## PdY2Ge (110) surface (space group P21/m, #11), film thickness 10.0 Å
DFT (r2SCAN) results
surface formation energy: 1.6 J/m2

## ZnLiNaTe2 (11-20) surface (space group P3m1, #156), film thickness 11.0 Å
DFT (PBEsol) results
surface formation energy: 0.3 J/m2

## AuIrTi4 (110) surface (space group P4/mmm, #123), film thickness 4.3 Å
r2SCAN+SOC results
remark: doubtful: it includes the strain energy of another functional's geometry
surface formation energy: 2.1 J/m2

## Ni5In3Sn2 (space group Cmcm), (010) surface, 12.7 Å film
DFT (PBEsol) results
surface formation energy: 1.4 J/m2

## AgPtY (010) surface (space group Cmcm, #63), film thickness 14.3 Å
hybrid DFT (HSE06) results
remark: doubtful: it includes the strain energy of another functional's geometry
surface formation energy: 1.5 J/m2

## Zn6S5Se (10-10) surface (space group P31m, #157), film thickness 5.7 Å
GAM results
remark: doubtful: it includes the strain energy of another functional's geometry
surface formation energy: 0.4 J/m2

## SnCu3 (11-20) surface (space group P63/mmc, #194), film thickness 8.2 Å
DFT (r2SCAN) results
surface formation energy: 1.2 J/m2

## AlBP2 (space group Pmn21), (100) surface, 8.6 Å film
MACE-MPA-0 (machine-learned potential) results
surface formation energy: 0.4 J/m2

## Bi2SnHg (11-20) surface (space group R-3m, #166), film thickness 4.4 Å
rev-vdW-DF2 results
surface formation energy: 0.3 J/m2

## MgCd4O5 (space group I4/m), (001) surface, 4.6 Å film
HSE12 results
remark: doubtful: it includes the strain energy of another functional's geometry
surface formation energy: 0.7 J/m2

## ordered CdS0.2Te0.8 (100) surface (space group I-4m2, #119), film thickness 4.5 Å
hybrid DFT (HSE06) results
surface formation energy: 0.2 J/m2

## Zn2RhTi3 (110) surface (space group P4mm, #99), film thickness 4.4 Å
BLYP results
remark: doubtful: it includes the strain energy of another functional's geometry
surface formation energy: 1.4 J/m2

## ZnAlAsSe (space group R3m), (11-20) surface, 4.0 Å film
DFT (PBEsol) results
surface formation energy: 0.5 J/m2

## Ir3Ta (0001) surface (space group R-3m, #166), film thickness 11.1 Å
SevenNet-0 (machine-learned potential) results
surface formation energy: 1.9 J/m2

## Mn5Si (10-10) surface (space group P-62m, #189), film thickness 11.0 Å
PET-OMat-S (machine-learned potential) results
surface formation energy: 2.7 J/m2

## MoNb (110) surface (space group Pm-3m, #221), film thickness 6.8 Å
DFT (PBEsol) results
surface formation energy: 3.0 J/m2